LAK on r²SCAN geometries gives an In atom (bonded to 4 O; to 5 O without the defect; 3.29 Å from the defect) at interstitial H (charge -1; as H on metal; nearest metals Zn at 1.7 Å, In at 2.0 Å, Ga at 3.0 Å, In at 3.3 Å and Zn at 3.4 Å) in amorphous In-Ga-Zn oxide (In:Ga:Zn = 3:2:1) (remark: such values missed their lab check, which had only other elements; a learned potential made the glass; usually not the lowest form at this charge; includes a lasting rearrangement of the glass) a quadrupole coupling C_Q of ¹¹⁵In of 296 MHz.
r2SCAN meta-GGA predicts that zinc selenide (space group F-43m) (shear plane (111), shear direction [1-10], remaining stresses zero) has a shortest Zn-Se distance (among the unstrained crystal's neighbours, at the highest stress) of 2.43 Å and a longest Zn-Se distance (among the unstrained crystal's neighbours, at the highest stress) of 2.57 Å.
HSE06 on r²SCAN geometries predicts that an O atom (neighbours Ga at 1.78 Å (which has 4 O), Ga at 1.79 Å (4 O); 2.94 Å from the defect) at interstitial H (charge -1; as H on metal; nearest metals Ga at 1.5 Å, Ga at 2.7 Å, Ga at 2.8 Å, Ga at 3.2 Å and Zn at 3.3 Å) in a-InGaZnO4 at a low density of 5.53 g/cm³ (remark: such values missed their lab check; a learned potential made the glass; usually not the lowest form at this charge; includes a lasting rearrangement of the glass) has a quadrupole coupling C_Q of ¹⁷O of -6.62 MHz and a field-gradient asymmetry η of 0.44.
r²SCAN+rVV10 gives the reaction O-AlEt2* + H2O → O-AlEt(OH)* + C2H6 (co-reactant's ligand exchange; following O-H* + AlEt3 → O-AlEt2* + C2H6; the grafted Al is bonded to two O of the surface) on monoclinic HfO2(001) hydroxylated to 7.6 bridging OH/nm² (calculated in a cell of 1.06 square nanometers) (remark: this method missed its lab check on barriers; the barrier may be largely the molecule's release from another site) an activation barrier (from the adsorbed state) of 0.68 eV, a transition-state energy (relative to the separated reactants) of -0.37 eV and a reverse barrier (from the adsorbed products) of 2.34 eV.
r²SCAN on HSE06 geometries gives O-site C adjacent to Zr-site La in monoclinic zirconia (charge 0, spin 1/2, on the O site with 4 Zr at a mean 2.21 Å, about C1 symmetry, nucleus: La with 6 O at 2.25 to 2.46 Å and 1 C at 2.57 Å, part of the defect, 2.57 Å from the atom with the most spin) a net spin on the atom (in its Voronoi cell) of 0.028 electrons.
DD-RSH-CAM gives Al-site Cr in ordered In0.25Al0.75P (space group P-43m) (alloy with ordered site occupancies) (remark: less sure for a partly filled d or f shell; a charge may not be stable; this method missed its lab check) a transition level above valence band (+1/0) of 0.08 eV and a transition level below conduction band (+1/0) of 2.47 eV.
DFT (PBEsol) gives the band of the antisymmetric Si-O stretch of O bonded to two Si (one mode per cell) at the reacting site after the step O-H* + SiMe3(NMe2) → O-SiMe3* + HNMe2 on (10-10) surface of α-quartz SiO2 bearing 7.6 vicinal silanols per nm² (cell covering 1.3 square nanometres) (remark: not checked against measurements; the product may have lower forms; rough, from few k-points) an infrared intensity (per cell, summed over both in-plane directions) of 130 km/mol.
HSE06 ΔSCF gives an N atom (bonded to 3 Si at 1.75 to 1.77 Å; 5.1 Å from the defect's centre; 0.9 Å into the 4H-SiC from the interface) at interstitial H (charge -1; 3.5 Å into the amorphous SiO2 from the interface) in a stack of 4H-SiC(11-20) surface covered with nitrided SiO2 (remark: atoms' shifts narrowly missed their lab check; one small model of the interface) a core-level N 1s binding-energy shift (relative to the same atom without the defect) of -0.34 eV.
r²SCAN+rVV10//rev-vdW-DF2 gives *MoF6 → *MoF5 + *F on Mo(110) predosed with aluminum to 14.3 atoms nm⁻² (1.12 nm² of surface per periodic cell) (remark: the same calculation in rev-vdW-DF2 missed its lab check on clean surfaces' barriers; an adsorbed state may be short-lived; the saddle is mainly another motion than the bond's breaking) an activation barrier from the adsorbed reactant of 0.56 eV.
HSE06 on r²SCAN+rVV10 geometries predicts that Li-Ga co-doped wurtzite ZnO with 25% Li and 25% Ga on the cation sites (no applied stress, one quasirandom Zn24Li12Ga12O48 supercell, single-domain homogeneous reversal by way of the h-BN-type structure) has a theoretical band gap (at the transition state) of 2.1 eV.
r²SCAN with a full core hole gives an O atom (of a hydroxyl; neighbours Ga at 1.87 Å (which has 4 O), Ga at 2.19 Å (5 O); H at 0.972 Å; 0.97 Å from the defect) at interstitial H (charge +1; as a hydroxyl; nearest metals Ga at 2.3 Å, Ga at 2.8 Å, Ga at 2.9 Å, Zn at 2.9 Å and Ga at 3.1 Å) in amorphous gallium-zinc oxide (5:1 Ga:Zn) (spectral broadening 1 eV, measured ZnO peak used as the energy calibration standard) (remark: such values missed their lab check; a learned potential made the glass) an onset of the O K-edge absorption (where the cross-section reaches 0.25 Mb) of 533.64 eV, a centroid of the O K-edge absorption (over 528 to 548 eV) of 539.12 eV, a peak energy of the O K-edge absorption (1st of 2 peaks) of 536.3 eV and a peak energy of the O K-edge absorption (2nd of 2 peaks) of 539.2 eV.
DFT (PBEsol) predicts that one added atom of nickel in cobalt disilicide (space group Fm-3m) (Co-site kick-out, with the displaced Co kept in the cell) (remark: not checked against measurements; a lower pair with a displaced host atom isn't counted) has a formation energy relative to that of Ni's most stable site (extreme Co-rich limit, where a native defect costs no energy) of 0.10 eV, a formation energy relative to that of Ni's most stable site (extreme Si-rich limit, where a native defect costs no energy) of 0.96 eV and a formation energy relative to that of Ni's most stable site (chemical potentials midway between their two extremes) of 0.53 eV.